Computed values

When Co1 Fe1 Pd1 (space group I4mm) is calculated with PBE, the magnetic moment per atom is 1.66 μ_B/atom.

When Cd1 Mn1 Te2 (space group Pmn21) is calculated with PBE+U (remark: not the ground state), the magnetic moment per atom is 1.25 μ_B/atom.

We ran PBEsol on a two-dimensional crystal of nickel oxide (NiO) and found that its magnetic moment per atom is 0.54 μ_B/atom.

When Hf3 N4 V1 (space group Cmmm) is calculated with HSE06, the magnetic moment per atom is 0.23 μ_B/atom.

We ran WC on Cu3 Fe1 Sb2 (space group P4mm) and found that its magnetic moment per atom is 0.47 μ_B/atom.

When a (110)-oriented surface of half-Heusler NiMnSb (space group F-43m) (8.3 Å film) is calculated with PBE, the magnetic moment per atom is 1.33 μ_B/atom.

We ran PBEsol on the (111) surface of bcc Fe (space group Im-3m) (7.2 Å film) and found that its magnetic moment per atom is 2.35 μ_B/atom.

When Bi2FeRuO6 (space group R3) is calculated with AM05, the magnetic moment per atom is 0.40 μ_B/atom.

When a (001)-oriented surface of Li1 Na2 Ni3 O6 (space group P-1) (18.6 Å film) is calculated with PBEsol, the magnetic moment per atom is 0.25 μ_B/atom.

When a (100)-oriented surface of rutile vanadium dioxide (11.3 Å film) is calculated with PBE, the magnetic moment per atom is 0.33 μ_B/atom.

We ran rev-vdW-DF2 on a two-dimensional crystal of 2H-vanadium disulfide (1 layer) and found that its magnetic moment per atom is 0.30 μ_B/atom.

We ran PBE on the (110) surface of L10 CoPt (space group P4/mmm) (11.4 Å film) and found that its magnetic moment per atom is 1.17 μ_B/atom.

We ran PBE on a (110)-oriented film of Ni1 Pt1 (about 8 Å thick ({100} on the underlying cubic axes), with Au for the outermost Pt) and found that its magnetic moment per atom is 0.42 μ_B/atom.

When a (001)-oriented surface of B4 Fe2 Mo1 (space group Immm) (6.3 Å film) is calculated with LDA, the magnetic moment per atom is 0.48 μ_B/atom.

When a (010)-oriented surface of Mn1 Nb1 P1 (space group Pnma) (5.4 Å film) is calculated with r2SCAN, the magnetic moment per atom is 0.99 μ_B/atom.

When B4 Co1 Fe3 Ni4 (space group Amm2) is calculated with vdW-DF-cx, the magnetic moment per atom is 0.57 μ_B/atom.

We ran PBE on a (110)-oriented surface of Co1 Cu3 Ni2 (space group Pmmm) (8.2 Å film) and found that its magnetic moment per atom is 0.48 μ_B/atom.

We ran PBEsol on a (0001)-oriented surface of hexagonal vanadium disilicide (6.3 Å film) and found that its magnetic moment per atom is 0.28 μ_B/atom.

When Mn1 O3 Zr1 (space group R3c) is calculated with MS2 (remark: not the ground state), the magnetic moment per atom is 1.00 μ_B/atom.

We ran PBE on NaMnP (space group P4/nmm) and found that its magnetic moment per atom is 0.46 μ_B/atom.

We ran WC on Na1 Nd1 S2 (space group R-3m) and found that its magnetic moment per atom is 0.75 μ_B/atom.

When the (10-10) surface of hcp Co (space group P63/mmc) (12.8 Å film) is calculated with r2SCAN, the magnetic moment per atom is 1.76 μ_B/atom.

We ran PBEsol on O6 Pb2 Ru1 Ta1 (space group P4/mmm) and found that its magnetic moment per atom is 0.10 μ_B/atom.

We ran r2SCAN on the (100) surface of TiVO4 (space group P-421m) (4.6 Å film) and found that its magnetic moment per atom is 0.17 μ_B/atom.